r2SCAN run on monoclinic SrBiO3 (C2/c) finished: incompressibility = 117 GPa
r2SCAN run on trigonal SrAu2Zn2In (P-3m1) finished: average Bader volume of Sr = 19.8 Å3, average Bader volume of Au = 28.3 Å3, average Bader volume of Zn = 17.2 Å3, average Bader volume of In = 18.9 Å3
r2SCAN run on cubic indium metal (P4132) finished: density of states at the Fermi level = 0.40 per eV per atom
r2SCAN run on orthorhombic NiRhPd (Pmm2) finished: shortest Ni–Rh bond length = 2.47 Å, shortest Ni–Pd bond length = 2.51 Å, Pd–Pd nearest-neighbor distance = 2.68 Å